| Compound | Symmetry | Functional | Remark | me* [m_0] |
|---|---|---|---|---|
| Bi₂S₂Te | C2/m | rVV10 | doubtful: it relaxed to a cell whose proportions differ from the given one's by over 8% | 0.15 |
| MgAs2 | I4122 | optB86b-vdW | - | 0.13 |
| Mg₃Hg₂Se₅ | R3m | r2SCAN | - | 0.10 |
| SnGe₃Se₂Te₂ | R3m | HSE06 | - | 0.24 |
| CsRbHfCl₆ | F4̄3m | SG4 | doubtful | 1.95 |
| KLu₂F₇ | Cmmm | r2SCAN | - | 0.58 |
| BeHgZnTe₃ | Imm2 | TASK | - | 0.15 |
| AlIn₃O₄ | Amm2 | HISS | - | 0.26 |
| SrAgAsO4 | Cmcm | MS-B86bl | - | 0.37 |
| HgMg₃Se₃Te | P3m1 | AM05 | - | 0.10 |
| SrSbAs2 | C2/m | r2SCAN | doubtful: the gap is so narrow that the bands may be inverted | 0.31 |
| HfZr₃Cl₈ | R3m | r²SCAN+D3(BJ) | - | 0.73 |
| ZnHgSi₂O₆ | R3 | r2SCAN | - | 0.34 |
| Li₂BaO₂ | P3̄m1 | r2SCAN | - | 0.75 |
| CuAl3N2S2 | P-4m2 | HISS | - | 0.69 |
| TiSn₂S₄Se₂ | P3̄m1 | LDA | doubtful: the gap is so narrow that the bands may be inverted | 0.68 |
| Cs₃NbSeTe₃ | R3m | r²SCAN+D3(BJ) | - | 1.06 |
| Ga3AlBAs5 | Imm2 | TASK | - | 0.18 |
| Ca2Sc2O5 | C2/m | LMBJ | - | 1.12 |
| Co₄P₄SeS₃ | R3 | LDA | - | 2.58 |
| AgAlSeTe | Cc | r2SCAN | - | 0.15 |
| Hg₃Zn₂Te₅ | I4̄m2 | r2SCAN | doubtful: the gap is so narrow that the bands may be inverted | 0.03 |
| ZnIn₂SSe₃ | P1 | r2SCAN | - | 0.16 |
| CsNa₂BN₂ | I4/mmm | PBEsol | - | 0.36 |
| NaIrSSe | R3m | r2SCAN | - | 0.29 |
| MgBeZnSe₃ | P3m1 | PBEsol+D3(BJ) | - | 0.16 |
| IrPS | Pmn2₁ | r²SCAN-L | - | 0.51 |
| Ca₂SiO₄ | Pbam | AM05 | - | 0.51 |
| Cs5CuSb2 | R-3m | PBEsol | - | 0.20 |
| In2ZnHfN4 | Pm | LDA | - | 0.17 |
| Mg4ZnCdO6 | C2/m | rev-vdW-DF2 | - | 0.30 |
| Mg3BeSeTe3 | Pmm2 | r2SCAN | - | 0.27 |